DFT-PBEsol predicts that Ni3Sb2PBr (C2) (+2.25% uniaxial strain along [100], other dimensions held) has an average nearest-neighbour interatomic distance of 2.328 Å, a smallest first-neighbour distance of bromine of 2.349 Å and a d_max from Br to its first coordination shell of 2.418 Å.